Calculated properties

| formula | space group | system | method | remark | result |
|---|---|---|---|---|---|
| CaCuNiSi2 | I-4m2, tetragonal | - | r2SCAN | - | a 4.010 angstrom; c lattice constant 9.675 angstrom |
| In7GaAs8 | P2 | - | PBEsol | - | a 8.515 angstrom; lattice constant b 6.054 angstrom; c lattice constant 9.529 angstrom |
| BaBiLaNiO6 | Cm, monoclinic | Ge(Bi), 1 in 4 | r2SCAN | doubtful | a 9.879 angstrom; lattice constant b 5.725 angstrom; c lattice constant 5.753 angstrom; mean distance between the dopant and its 6 nearest neighbours 1.928 angstrom; lattice volume change on a per-atom basis -3.259 % |
| γ-As2Rh2Sr | - | Pb(As), 1 in 10 | r2SCAN | - | a 4.071 angstrom; c lattice constant 12.29 angstrom; mean distance between the dopant and its 4 nearest neighbours 2.697 angstrom; lattice volume change on a per-atom basis 2.179 % |